Calculated properties

According to DFT-r2SCAN, an O atom (bonded to 1 In, 1 Ga and 1 Zn; 3.40 Å from the defect) at an O vacancy holding one H (charge +1; as H on metal; the missing O was bonded to 1 In, 2 Ga and 1 Zn; nearest metals Zn at 2.0 Å, Ga at 2.2 Å, In at 2.3 Å, Zn at 3.3 Å and Ga at 3.4 Å) in am-InGaZnO4 (remark: such values missed their lab check; a learned potential made the glass; includes a lasting rearrangement of the glass; the sign means little, as η is near 1) has a quadrupole coupling C_Q of ¹⁷O of 4.09 MHz and a field-gradient asymmetry η of 0.94.